{"formula": "gaseous WBr5", "case": "name: tungsten pentabromide", "xc": "ωB97X-D3(BJ)", "Hirshfeld charge of the tungsten atom [e]": 0.39, "least positive Hirshfeld partial charge among the bromine atoms [e]": -0.14, "maximum Hirshfeld atomic charge q_max(Br) [e]": 0.01, "integrated spin density on the W atom (Hirshfeld partitioning)": 0.78, "lowest spin population on an individual bromine atom from Hirshfeld analysis": -0.01, "maximum Hirshfeld net spin (α − β) at any one bromine centre": 0.07}
{"formula": "clean Ru(0001)", "case": "C atom (bonded to 2 H, N and C; C-N 1.45 Å, C-C 1.53 Å) of intact adsorbed Hf(NEtMe)4, adsorbed at a surface density of 0.63 × 10¹⁴ per cm²", "xc": "r²SCAN+rVV10", "d_min(C–H) [Å]": 1.09, "largest bond length d(C–H) [Å]": 1.11, "vertical distance above the highest heavy atom of the adsorbate-free surface [Å]": 5.6}
{"formula": "neutral Co atom interacting with a neutral Os atom in vacuum", "case": "lowest electronic state found, positive when Os carries the partial positive charge", "xc": "scalar-relativistic r²SCAN", "dipole moment function μ(R) at R = 0.35 Å [D]": -2.25, "dipole moment function μ(R) at R = 0.4 Å [D]": -0.41, "dipole moment function μ(R) at R = 0.45 Å [D]": 0.99, "dipole moment function μ(R) at R = 0.5 Å [D]": 2.03, "dipole moment function μ(R) at R = 0.6 Å [D]": 4.43, "dipole moment function μ(R) at R = 0.7 Å [D]": 0.43}
{"formula": "polar orthorhombic HfO₂ with Ce substituting for 3.12% of the cations", "case": "stress-free, one SQS (Hf₃₁CeO₆₄), homogeneous switching, polar layers become spacers and spacers become polar", "xc": "r²SCAN+rVV10", "remark": "not checked against measurements", "ΔE between final and initial polarization states, E_final − E_initial, with dopants kept on their original sites [meV per formula unit]": 0.0, "half of the polarisation reversal 2P_s along the c-axis [μC/cm²]": 53.0}
{"formula": "Ni(CH₂CHCH₂)₂* + H* → Ni(CH₂CHCH₂)* + CH₃CHCH₂* step on the (111) surface of Ni", "xc": "rev-vdW-DF2", "remark": "this method puts whole depositions too far uphill", "energy of reaction with all species adsorbed separately [eV]": 0.09}
{"formula": "alpha-alumina", "sg": "No. 167", "case": "Fe at an interstitial site, charge -1, spin 1/2, about C1 symmetry, nucleus: Fe with 3 O at 1.86 to 2.08 Å and 3 Al at 2.14 to 2.26 Å, part of the defect and with the most spin", "xc": "HSE", "remark": "transition-metal guests' couplings missed their lab check; this charge is never the stable one; the orbital term is left out, and may be large", "⁵⁷Fe Fermi contact coupling [MHz]": -42.8, "b(⁵⁷Fe) in A∥ = a + 2b [MHz]": -15.8}
{"formula": "bare Mo(110)", "case": "bis(acetylacetonato)dioxomolybdenum adsorbed on a full inhibitor layer of (dimethylamino)trimethylsilane (bound by SiMe3(NMe2) → SiC5H14N* + ½ H2; 2.0 per nm²), less one molecule per cell,, 1.54 nm² cell", "xc": "r²SCAN+rVV10", "shortest O–Mo distance between the molecule and the surface (O in the molecule, Mo in the surface) [Å]": 1.88, "interatomic distance of the closest molecule–surface molybdenum–molybdenum pair [Å]": 2.73, "height of the precursor's Mo relative to the undisturbed layer's topmost non-H atom [Å]": -2.4, "adsorbate net charge from Bader analysis [e]": -2.50}
{"formula": "vacancy-compensated Y-doped Pca2₁ Hf₀.₅Zr₀.₅O₂, Y on 12.5% of cation sites and vacancies on 3.12% of O sites", "case": "no applied stress, one quasirandom Hf₁₄Zr₁₄Y₄O₆₂ supercell, single-domain homogeneous reversal, Pbcm-mediated, O crossing from one side of the cation planes to the other", "xc": "HSE06 on r²SCAN+rVV10 geometries", "remark": "not checked against measurements", "transition-state energy for polarization switching, relative to the initial polar state [meV per formula unit]": 191.6}
{"formula": "α-cristobalite SiO2(101) with 4.9 Si-H per nm²", "case": "butanethiol adsorbed, 1.63 nm² cell, gas at 10 Pa", "xc": "transition-state theory on optB88-vdW//r²SCAN+rVV10", "remark": "not checked against measurements", "log10 of the equilibrium site occupancy (fraction of sites) by the intact molecule at 250 °C, neglecting reactions": -7.9}
{"formula": "SiI₃OC(CH₃)(CHC(CH₃)(O))(a) → SiI₂OC(CH₃)(CHC(CH₃)(O))(a) + I(a) on CoSi₂ (111) with Si termination", "xc": "harmonic transition-state theory on RPBE//rev-vdW-DF2", "remark": "a lower, chelated state may have been missed; the reactant is unbound in this method, so this means little", "log10 kf(200 °C) in s⁻¹": 6.7, "log10 kf(300 °C) in s⁻¹": 7.8, "log10 kf(400 °C) in s⁻¹": 8.6}
{"formula": "silicon carbide", "sg": "No. 216", "case": "interstitial H at the (111) extrinsic stacking fault, defect charge of +1", "xc": "r²SCAN", "remark": "not checked against measurements", "ΔE_seg (most stable site in or adjacent to the polar fault vs. the side where the guest is lower in energy, < 0 if bound) [eV]": 0.038}
{"formula": "In-Ga-Zn-O in the amorphous phase, cation composition In:Ga:Zn = 5:1:3", "xc": "r²SCAN", "remark": "a learned potential made the glass", "ε∞": 4.36, "density [g/cm³]": 6.31}
{"formula": "rutile TiO2 with 1 Al for Ti and 1 V for Ti in 16 formula units", "case": "lowest arrangement found, stress-free, space group Cm", "xc": "HSE06 on r²SCAN+rVV10 geometries", "remark": "not checked against measurements", "calculated VBM–CBM gap [eV]": 3.03}
{"formula": "N₂H₄ on CH₂CHCH₂-precovered Rh(111) (3.0 CH₂CHCH₂/nm²)", "case": "surface cell area 1.01 nm²", "xc": "RPBE//rev-vdW-DF2", "remark": "the same calculation in rev-vdW-DF2 missed its lab check on clean surfaces", "E_ads (negative if bound) [eV]": 0.04, "change in adsorption energy relative to the clean surface (positive = weaker binding) [eV]": 0.64}
{"formula": "amorphous InGaZnO₄ generated with a cooling rate of 3 K/ps", "case": "96 O atoms, melt-quench model no. 7, without defects", "xc": "r²SCAN with semicore states", "remark": "such values missed their lab check; a learned potential made the glass", "absolute oxygen-17 quadrupolar coupling C_Q averaged over all oxygen atoms [MHz]": 3.66, "mean absolute ¹⁷O C_Q of the 47 OM3 sites (M = metal) [MHz]": 4.83, "mean absolute ¹⁷O C_Q of the 47 OM4 sites (M = metal) [MHz]": 2.53}
{"formula": "adsorbed Sc(CH₃C(CH₂)CH₃)Br₂ on the aluminum/scandium-terminated (111) surface of Al₃Sc", "xc": "RPBE//rev-vdW-DF2", "remark": "the same calculation in rev-vdW-DF2 missed its lab check", "energy of formation from Sc(s), HBr(g), CH₄(g) and H₂(g) [eV]": -0.92}
{"formula": "dissociation of adsorbed CH₃CH into adsorbed CH₃C and adsorbed H on the Si-terminated (021) surface of C49-TiSi₂ (indexed with a < c < b)", "xc": "r²SCAN+rVV10//rev-vdW-DF2", "remark": "not checked against measurements", "energy of reaction with all species adsorbed separately [eV]": -0.39}
{"formula": "unsupported (010) nanosheet comprising 6 cationic layers of orthorhombic Pca21-HfO₂", "case": "c as the polar axis, uptake of 1 H₂O per surface in a 26 Å² cell", "xc": "r²SCAN+rVV10", "remark": "not checked against measurements; sensitive to the arrangement of H; the k-mesh can miss a band edge", "Eea relative to the bulk conduction-band edge (mean of both sides) [eV]": 1.96}
{"formula": "LuRhSn", "sg": "P-62m", "case": "r2SCAN structure", "xc": "HSE06 + Boltzmann transport with a constant mean free path", "remark": "the same calculation in r2SCAN missed its lab check", "apparent Hall density at T = 295 K based on the magnitude of the average RH [×10²² cm⁻³]": 1.51, "μ_Hall/ℓ (T = 295 K, MFP ℓ in nm) [cm2/V·s]": 2.17}
{"formula": "B-niobium pentoxide", "case": "Ru at an interstitial site", "xc": "r²SCAN", "remark": "the spin is unsure; a lower state may be missing", "on-site magnetic moment of Ru in the +6 charge state, integrated over the PAW sphere [Bohr magnetons]": 1.36, "on-site magnetic moment of Ru in the +5 charge state, integrated over the PAW sphere [Bohr magnetons]": 2.00, "on-site magnetic moment of Ru in the +4 charge state, integrated over the PAW sphere [Bohr magnetons]": 1.48, "on-site magnetic moment of Ru in the +3 charge state, integrated over the PAW sphere [Bohr magnetons]": 0.82}
{"formula": "CsCl-type ruthenium monosilicide", "sg": "No. 221", "case": "orientation-averaged, single crystal, diffuse surface scattering (p = 0)", "xc": "RPBE + a Boltzmann size-effect model", "remark": "not checked against measurements; its bulk resistivity comes from a calculation that missed its lab check", "295 K resistivity of a square nanowire, 5 nm × 5 nm cross-section [μΩ cm]": 37.5, "295 K resistivity of a square nanowire, 10 nm × 10 nm cross-section [μΩ cm]": 21.5, "295 K resistivity of a square nanowire, 20 nm × 20 nm cross-section [μΩ cm]": 13.2, "295 K resistivity of a square nanowire, 50 nm × 50 nm cross-section [μΩ cm]": 8.10}
{"formula": "8-formula-unit perovskite SrTiO₃ cell containing 2 Sc in place of Ti and 1 vacant O site", "case": "most stable configuration found, fully relaxed cell, P1 symmetry", "xc": "r²SCAN+rVV10", "remark": "not checked against measurements", "O character of the VBM": 0.98, "normalised weight w_Ti at the conduction band edge": 0.85, "normalised weight w_O at the conduction band edge": 0.06, "normalised weight w_Sc at the conduction band edge": 0.06}
{"formula": "gas-phase dissociative ionization e⁻ + HfCp2(NH2)2 → HfCp2(NH2)⁺ + NH2 + 2 e⁻", "xc": "PBE0-D3(BJ)//ωB97X-D3(BJ)", "remark": "not checked against measurements", "thermochemical threshold Eth(0 K) [eV]": 8.87}
{"formula": "amorphous Si₂N₂O (1.7 NH₂/nm², 3.4 OH/nm², 3.4 NH/nm²)", "case": "reaction N-H* + BCl3 → N-BCl2* + HCl, 1.18 nm² supercell", "xc": "rev-vdW-DF2//r²SCAN+rVV10", "remark": "r2SCAN+rVV10 missed its lab check on barriers; its edge-sharing tetrahedra may be unusually reactive; one patch of a glass that a learned potential made; the slab has a lower form", "ETS relative to the separated reactants [eV]": -0.74}